First-principles data

[r2SCAN with HSE06 band edges] α-trisilicon tetranitride, Ag interstitial defect (Ag_i), chemical potentials referenced to the elemental phases (remark: a lower state may be missing; not checked against measurements): formation energy with Fermi level in mid gap = 2.58 eV, most stable charge with Fermi level in mid gap = 1 e